Crystal & Space group & Theory & Result \\
\hline
LiCu15InB15S32 & P1 & B3LYP & density 3.85 g/cm³; energy above competing phases 78 meV/atom \\
ThHfO4 & C2/c & HSE06 & computed least direct gap 6.53 eV; computed band gap with spin-orbit coupling 6.38 eV \\